When lithium on the gallium site neighboring iron on the gallium site in wurtzite gallium nitride in #186 (charge -2, spin 5/2, about Cs symmetry, nucleus: Ga with 4 N at 1.93 to 1.96 Å, 3.18 Å from the atom with the most spin, mean of 2 alike) is calculated with HSE06 (remark: the isotropic part lacks core polarization), the ⁶⁹Ga principal hyperfine coupling constant (smallest in magnitude) is 5.28 MHz, the middle principal value of A(⁶⁹Ga) by magnitude is 6.12 MHz and the largest-magnitude principal value of the ⁶⁹Ga hyperfine tensor is 8.08 MHz.
When Cd on Ga's site in beta-Ga2O3 in C2/m (charge +1, spin 1, on the Ga site with 6 O at a mean 2.00 Å, about Cs symmetry, nucleus: Ga with 4 O at 1.82 to 1.88 Å, 1.88 Å from the atom with the most spin, mean of 2 alike) is calculated with HSE06 (remark: the isotropic part lacks core polarization), the ⁶⁹Ga principal hyperfine coupling constant (smallest in magnitude) is -28.5 MHz, the middle principal value of A(⁶⁹Ga) by magnitude is -30.7 MHz and the largest-magnitude principal value of the ⁶⁹Ga hyperfine tensor is -30.8 MHz.